Formula  System  Method  Remark  Result
amorphous Si₃N₄ film surface with NH₂ and NH site densities of 4.3 and 4.3 nm⁻², respectively  WF6 adsorbed on a full inhibitor layer of acetylacetone (enol) (bound by Hacac + NH2* → C5H7O2* + NH3; 3.4 per nm²), less one molecule per cell,, 1.16 nm² cell, gas at 10 Pa  transition-state theory on HSE06-D3(BJ)//r2SCAN+rVV10  not checked against measurements; one patch of a glass that a learned potential made; the slab has a lower form; with estimated vibrations  log10 θeq of the intact molecule at 400 °C, neglecting reactions -9.4
amorphous SiO2 with 4.1 OH per nm²  HfCl4 adsorbed on a full inhibitor layer of acetic acid (bound by AcOH + OH* → C2H3O2* + H2O; 3.4 per nm²), 1.45 nm² cell, gas at 10 Pa  transition-state theory on r2SCAN+rVV10  not checked against measurements; one patch of a glass that a learned potential made; the slab has a lower form; with estimated vibrations  log10 θeq of the intact molecule at 250 °C, neglecting reactions -0.7
bare W(110)  tetrakis(dimethylamido)hafnium adsorbed on a full inhibitor layer of aniline (bound by aniline → C6H6N* + ½ H2; 2.0 per nm²), less one molecule per cell,, 1.48 nm² cell, gas at 10 Pa  transition-state theory on rev-vdW-DF2//r2SCAN+rVV10  not checked against measurements; with estimated vibrations  log10 θeq of the intact molecule at 250 °C, neglecting reactions -0.1
amorphous HfO₂ film surface with an areal OH density of 6.7/nm²  tetrakis(dimethylamido)hafnium adsorbed on a full inhibitor layer of 2,2,6,6-tetramethyl-3,5-heptanedione (enol) (bound by Hthd + OH* → C11H19O2* + H2O; 1.7 per nm²), 1.19 nm² cell, gas at 10 Pa  transition-state theory on r2SCAN+rVV10  not checked against measurements; one patch of a glass that a learned potential made; with estimated vibrations  log10 θeq of the intact molecule at 250 °C, neglecting reactions -9.8
Ru (0001), bare  RuO4 adsorbed on a full inhibitor layer of acetylacetone (enol) (bound by Hacac → C5H7O2* + ½ H2; 2.5 per nm²), 1.57 nm² cell, gas at 10 Pa  transition-state theory on optB88-vdW//r2SCAN+rVV10  not checked against measurements; its electronic state is in doubt; with estimated vibrations  log10 θeq of the intact molecule at 250 °C, neglecting reactions 0.0
clean TiN(100) surface  MoO2Cl2 adsorbed on a full inhibitor layer of diethyl sulfide (bound by Et2S → C2H5S* + C2H5*; 2.2 per nm²), 1.78 nm² cell, gas at 10 Pa  transition-state theory on r2SCAN+rVV10  not checked against measurements; with estimated vibrations  log10 θeq of the intact molecule at 400 °C, neglecting reactions 0.0
Cu (111), bare  bis(ethylcyclopentadienyl)ruthenium adsorbed on a full inhibitor layer of pyridine (bound by pyridine → C5H4N* + ½ H2; 4.7 per nm²), less one molecule per cell,, 1.48 nm² cell, gas at 10 Pa  transition-state theory on rev-vdW-DF2//r2SCAN+rVV10  not checked against measurements; with estimated vibrations  log10 θeq of the intact molecule at 250 °C, neglecting reactions -7.5
Mo (110), bare  tricarbonyl(cycloheptatriene)molybdenum adsorbed on a full inhibitor layer of 3-hexyne (bound by hexyne → C6H9* + ½ H2; 3.3 per nm²), 1.54 nm² cell, gas at 10 Pa  transition-state theory on optB88-vdW//r2SCAN+rVV10  not checked against measurements; with estimated vibrations  log10 θeq of the intact molecule at 250 °C, neglecting reactions -7.1
amorphous Al2O3 with 7.2 OH per nm²  WCl5 adsorbed on a full inhibitor layer of aniline (bound by aniline + OH* → C6H6N* + H2O; 4.5 per nm²), less one molecule per cell,, 1.11 nm² cell, gas at 10 Pa  transition-state theory on rev-vdW-DF2//r2SCAN+rVV10  not checked against measurements; one patch of a glass that a learned potential made; the slab has a lower form; with estimated vibrations  log10 θeq of the intact molecule at 400 °C, neglecting reactions -9.5
Pt (111), bare  MoO2Cl2 adsorbed on a full inhibitor layer of acetylacetone (enol) (bound by Hacac → C5H7O2* + ½ H2; 2.4 per nm²), less one molecule per cell,, 1.67 nm² cell, gas at 10 Pa  transition-state theory on r2SCAN+rVV10  not checked against measurements; with estimated vibrations  log10 θeq of the intact molecule at 400 °C, neglecting reactions -0.1
amorphous Ta₂O₅ film surface with an areal OH density of 4.7/nm²  MoO2Cl2 adsorbed on a full inhibitor layer of trimethoxy(propyl)silane (bound by Si(nPr)(OMe)3 + H* → SiC5H13O2* + CH4O; 1.6 per nm²), 1.27 nm² cell, gas at 10 Pa  transition-state theory on r2SCAN+rVV10  not checked against measurements; one patch of a glass that a learned potential made; the slab has a lower form; with estimated vibrations  log10 θeq of the intact molecule at 400 °C, neglecting reactions -6.6